Crystal; Space group; System; Functional; Result
intermetallic Mn2IrAg; P4/mmm, No. 123; -; revTPSS; volume per atom 14 Å³/atom
tungsten diarsenide; C2/m, No. 12; (20-1) surface plane, slab: large; learned potential, on a structure that it relaxed and DFT didn't; "MLIP adsorption energy of H (MLIP-relaxed structure, no DFT relaxation) -0.06 eV; adsorption energy of CO predicted by a machine-learned interatomic potential on its own optimized structure, with no DFT optimization -0.79 eV; MLIP adsorption energy of H relative to that of CO (MLIP-relaxed structure, no DFT relaxation) 0.73 eV"
CaMg2Mn2(CN2)5; P-1, No. 2; -; r2SCAN+rVV10; me* 2.15 m₀
magnesium ruthenium tungsten oxide (Mg11RuW12O48); P2, No. 3; -; r2SCANh; "calculated band gap including spin-orbit coupling 1.92 eV; D_calc 7.00 g cm⁻³; formation energy with respect to competing phases 32 meV per atom"